Calculated properties

At the r²SCAN+rVV10 level, BaP2Sc2 (space group #164) shows a density of states at the Fermi level of 0.53 per eV per atom.
At the r2SCAN meta-GGA level, CuInSSe (space group #9) shows a Pugh ratio (K/G) of 2.64, a longitudinal sound velocity vL of 4.38 km s⁻¹, a S-wave velocity VS of 2.19 km s⁻¹, a Debye-averaged speed of sound of 2.46 km s⁻¹, a ΘD of 258 K and a lower limit of lattice thermal conductivity of 0.61 W m⁻¹ K⁻¹.